Computed values

* P at the coincidence interface between Cu(111) and bilayer graphene, one solute atom per 0.66 nm², matched at 12:13 surface cells, rotated by 16.1°, graphene strained by -1.5% and -1.5%: r2SCAN+rVV10 (remark: not checked against measurements; an idealized interface, with no sites tried inside the graphene) ΔE_seg^s, bulk Cu substitutional site → Cu fracture surface (negative if segregation is favored) -1.04 eV
* Ni at the Σ13 (431)[-111] symmetric tilt grain boundary in fcc Cu, one solute atom per 0.98 nm²: r2SCAN (remark: not checked against measurements) solute segregation energy at the fracture surface, lowest-energy site of both surfaces, relative to a substitutional site in bulk Cu (negative means attraction to the surface) 0.01 eV
* interfacial In at coincident Cu(111)/w-AlN(000-1) (N-terminated), 0.72 nm² of interface per solute atom, surface cell ratio 13:9, relative rotation 13.9°, residual AlN strain -2.2% / -2.2%: r2SCAN (remark: not checked against measurements; an idealized interface, with no sites tried inside the AlN; the cell's two interfaces act on each other across the thin layer; the fracture surfaces are metastable; the conductor would break within itself first; includes a transfer of charge that parted faces wouldn't have) ΔE_seg^s, bulk Cu substitutional site → AlN fracture surface (negative if segregation is favored) -2.82 eV
* Y at the coincidence interface of Cu(111) with Ru(0001), one solute atom per 0.72 nm², matched at 13:12 surface cells, rotated by 16.1°, Ru strained by -2.7% and -2.7%: r2SCAN (remark: not checked against measurements; an idealized interface, with no sites tried inside the Ru; the conductor would break within itself first) E_seg^FS (solute on the Ru fracture surface vs. substitutional in bulk Cu, negative if bound) -2.29 eV
* Ti at the coincidence interface of Cu(111) with Ta-terminated rock-salt TaN(111), one solute atom per 0.72 nm², matched at 13:9 surface cells, rotated by 13.9°, TaN strained by -2.3% and -2.3%: r2SCAN (remark: not checked against measurements; an idealized interface, with no sites tried inside the TaN; the partner has distorted; the conductor would break within itself first) ΔE_seg^s, bulk Cu substitutional site → TaN fracture surface (negative if segregation is favored) -0.42 eV